First-principles data

At the r2SCAN level, AuCu₂In in I4̄m2, no. 119 shows a resistivity times mean free path, ρλ (in the basal plane) of 8.812 10⁻¹⁶ Ω m² and a resistivity times mean free path, ρλ (along c) of 8.899 10⁻¹⁶ Ω m².